Calculated properties

GaMoZrHf [P4mm] by r2SCAN => ρ 9.752 g/cc, mean nearest-neighbor separation 2.871 Å, length of lattice vector a 3.422 Å, unit-cell edge length c 6.329 Å, average nearest-neighbor distance at the 14-coordinate Ga site 3.098 Å
ordered Ge0.25Sn0.75O2 [C2/m] by r2SCAN => ρ 6.756 g/cc, mean nearest-neighbor separation 1.964 Å, length of lattice vector a 9.300 Å, lattice constant b 6.260 Å, unit-cell edge length c 4.701 Å, lattice parameter β (conventional cell) 90.24 °
ordered Zn0.5Cd0.5S0.5Se0.5 [Pmc2_1] by r2SCAN => ρ 5.006 g/cc, mean nearest-neighbor separation 2.418 Å, length of lattice vector a 4.072 Å, lattice constant b 7.093 Å, unit-cell edge length c 6.634 Å, Zn–neighbour distance averaged over the 4 closest atoms 2.403 Å
KAuI2 [P63/mmc] by HSE06 => ρ 3.584 g/cc, mean nearest-neighbor separation 2.822 Å, length of lattice vector a 5.657 Å, unit-cell edge length c 16.38 Å, avg. 1NN shell distance (I site) 2.559 Å
Cd3Ba2Ge [R-3m] by PBEsol => ρ 7.007 g/cc, mean nearest-neighbor separation 3.182 Å, length of lattice vector a 5.977 Å, average nearest-neighbor distance at the 6-coordinate Cd site 3.039 Å
MgPt2In [P4/mmm] by PBEsol => ρ 13.34 g/cc, mean nearest-neighbor separation 2.782 Å, length of lattice vector a 3.353 Å, unit-cell edge length c 5.863 Å, average nearest-neighbor distance at the 10-coordinate Mg site 2.807 Å
Al6GaP7 [R3m] by r2SCAN => ρ 2.592 g/cc, mean nearest-neighbor separation 2.370 Å, length of lattice vector a 3.872 Å, unit-cell edge length c 66.37 Å, average nearest-neighbor distance at the 4-coordinate P site 2.371 Å
Cu2MgSiS3Te [Cm] by r2SCAN => ρ 4.066 g/cc, mean nearest-neighbor separation 2.276 Å, length of lattice vector a 7.913 Å, lattice constant b 7.870 Å, unit-cell edge length c 6.512 Å, lattice parameter β (conventional cell) 125.7 °
ordered ZnS0.25Te0.75 [R3m] by r2SCAN => ρ 5.347 g/cc, mean nearest-neighbor separation 2.526 Å, length of lattice vector a 4.207 Å, unit-cell edge length c 41.11 Å, average nearest-neighbor distance at the 4-coordinate Zn site 2.577 Å
CuScMg2 [I4/mmm] by r2SCAN => ρ 3.340 g/cc, mean nearest-neighbor separation 2.838 Å, length of lattice vector a 4.480 Å, unit-cell edge length c 15.56 Å, average nearest-neighbor distance at the 4-coordinate Sc site 2.716 Å
ZnCdMgSe2S [C2] by r2SCAN => ρ 4.401 g/cc, mean nearest-neighbor separation 2.463 Å, length of lattice vector a 5.807 Å, lattice constant b 17.57 Å, unit-cell edge length c 5.801 Å, lattice parameter β (conventional cell) 90.14 °
Ni4Se3O [I-42m] by r2SCAN => ρ 6.432 g/cc, mean nearest-neighbor separation 2.100 Å, length of lattice vector a 4.608 Å, unit-cell edge length c 11.86 Å, O–neighbour distance averaged over the 4 closest atoms 1.991 Å, Se–neighbour distance averaged over the 4 closest atoms 2.285 Å
InGa4Sb2P3 [Cm] by r2SCAN => ρ 4.957 g/cc, mean nearest-neighbor separation 2.446 Å, length of lattice vector a 21.22 Å, lattice constant b 4.106 Å, unit-cell edge length c 5.828 Å, lattice parameter β (conventional cell) 105.6 °
CsYSe2 [P-3m1] by HSE06 => ρ 4.807 g/cc, mean nearest-neighbor separation 3.079 Å, length of lattice vector a 4.222 Å, unit-cell edge length c 8.497 Å, average nearest-neighbor distance at the 6-coordinate Cs site 3.627 Å
ordered Ta0.5Nb0.5As [Pc] by r2SCAN => ρ 10.07 g/cc, mean nearest-neighbor separation 2.615 Å, length of lattice vector a 4.881 Å, lattice constant b 4.881 Å, unit-cell edge length c 6.352 Å, lattice parameter β (conventional cell) 112.6 °
Co2Ga3 [P-3m1] by r2SCAN => ρ 8.128 g/cc, mean nearest-neighbor separation 2.408 Å, length of lattice vector a 3.990 Å, unit-cell edge length c 4.846 Å, avg. 1NN shell distance (Ga site) 2.597 Å
Bi3PdZr2 [P-4m2] by r2SCAN => ρ 10.44 g/cc, mean nearest-neighbor separation 2.996 Å, length of lattice vector a 4.079 Å, unit-cell edge length c 8.755 Å, avg. 1NN shell distance (Bi site) 3.034 Å
Ti2Sc2O7 [C2/m] by r2SCAN => ρ 3.409 g/cc, mean nearest-neighbor separation 1.876 Å, length of lattice vector a 6.374 Å, lattice constant b 8.923 Å, unit-cell edge length c 5.182 Å, lattice parameter β (conventional cell) 100.3 °
Ti2LiIO6 [R3] by HSE06 => ρ 4.859 g/cc, mean nearest-neighbor separation 1.975 Å, length of lattice vector a 5.217 Å, unit-cell edge length c 14.16 Å, average nearest-neighbor distance at the 6-coordinate Ti site 2.005 Å
Mg2LaTaO6 [R-3] by HSE06 => ρ 6.021 g/cc, mean nearest-neighbor separation 2.041 Å, length of lattice vector a 5.568 Å, unit-cell edge length c 14.31 Å, average nearest-neighbor distance at the 6-coordinate Mg site 2.165 Å
ordered Cs0.75K0.25HO [P1] by r2SCAN => ρ 3.971 g/cc, mean nearest-neighbor separation 1.592 Å, length of lattice vector a 5.999 Å, lattice constant b 6.161 Å, unit-cell edge length c 6.174 Å, K–neighbour distance averaged over the 9 closest atoms 2.912 Å
NiW2 [Cmmm] by r2SCAN => ρ 16.76 g/cc, mean nearest-neighbor separation 2.631 Å, length of lattice vector a 3.829 Å, lattice constant b 11.65 Å, unit-cell edge length c 3.787 Å, average nearest-neighbor distance at the 8-coordinate Ni site 2.647 Å
Sr4SbPBr2 [I-4m2] by HSE06 => ρ 3.989 g/cc, mean nearest-neighbor separation 3.108 Å, length of lattice vector a 6.371 Å, unit-cell edge length c 13.60 Å, Sb–neighbour distance averaged over the 6 closest atoms 3.226 Å, P–neighbour distance averaged over the 6 closest atoms 3.111 Å
Ti3W5 [Im-3m] by r2SCAN => ρ 13.96 g/cc, mean nearest-neighbor separation 2.738 Å, length of lattice vector a 6.323 Å, average nearest-neighbor distance at the 8-coordinate Ti site 2.738 Å
AuMoZr2 [Fm-3m], +1% (001) biaxial strain by r2SCAN => ρ 10.27 g/cc, mean nearest-neighbor separation 2.923 Å, smallest first-neighbour distance of gold 2.923 Å, longest Au–neighbour distance in the first coordination sphere 2.923 Å, relative change in the (001) interplanar spacing -1.193 %
Nb4TiTaSi4 [P4/m] by r2SCAN => ρ 7.562 g/cc, mean nearest-neighbor separation 2.521 Å, length of lattice vector a 6.686 Å, unit-cell edge length c 3.501 Å, Ti–neighbour distance averaged over the 4 closest atoms 2.612 Å, Ta–neighbour distance averaged over the 4 closest atoms 2.654 Å
rock salt cadmium monosulfide [Fm-3m], under uniaxial strain of +1.5% in the [001] direction by HSE06 => ρ 5.879 g/cc, mean nearest-neighbor separation 2.715 Å, smallest first-neighbour distance of sulfur 2.715 Å, longest S–neighbour distance in the first coordination sphere 2.768 Å, average lateral strain -0.419 %; vs observed: unstrained CdS (hexagonal, P63mc): density = 4.82 g/cm³ (298 K)
Ag2AuNi5 [Fmm2] by PBEsol => ρ 11.45 g/cc, mean nearest-neighbor separation 2.521 Å, length of lattice vector a 5.248 Å, lattice constant b 8.566 Å, unit-cell edge length c 9.111 Å, Au–neighbour distance averaged over the 12 closest atoms 2.645 Å
La2CaTe3 [P-3m1] by r2SCAN => ρ 5.754 g/cc, mean nearest-neighbor separation 3.190 Å, length of lattice vector a 4.556 Å, unit-cell edge length c 11.25 Å, average nearest-neighbor distance at the 6-coordinate La site 3.253 Å
NbMo3Se2Te6 [P3m1] by r2SCAN+rVV10 => ρ 7.277 g/cc, mean nearest-neighbor separation 2.679 Å, length of lattice vector a 3.522 Å, unit-cell edge length c 27.70 Å, average nearest-neighbor distance at the 6-coordinate Nb site 2.696 Å
ordered Ga0.5Al0.5Sb [I-42d] by r2SCAN => ρ 4.835 g/cc, mean nearest-neighbor separation 2.663 Å, length of lattice vector a 6.160 Å, unit-cell edge length c 12.32 Å, minimum Ga–neighbor distance d_min 2.660 Å
AlGa2NAs2 [Cm] by r2SCAN => ρ 5.018 g/cc, mean nearest-neighbor separation 2.111 Å, length of lattice vector a 12.36 Å, lattice constant b 3.741 Å, unit-cell edge length c 5.197 Å, lattice parameter β (conventional cell) 114.6 °